First-principles data

Crystal & Case & Theory & Remark & Binding energy relative to the free atom (positive = bound) [eV] \\
\hline
a single Sb adatom on Al(111) & unreacted with the surface & r2SCAN+rVV10 & this method missed its lab check & 3.26 \\